Within HSE, CsLiZrF6 (cesium lithium zirconium fluoride) [P312, trigonal] (remark: without LO-TO splitting) is found to have a highest-frequency Γ mode without LO–TO splitting of 579 cm-1. Within HSEsol, Ge9Si5 [R3m, rhombohedral] is found to have a calculated energy band gap of 0.95 eV. Within PET-OMat-S+D3(BJ) (machine-learned potential), InAl2SeS2 [C2/m, monoclinic] is found to have an E_form of -0.72 eV/atom. Cd2SSe [R3m, rhombohedral] was studied in LDA, where its calculated Eg (direct) equals 0.486 eV.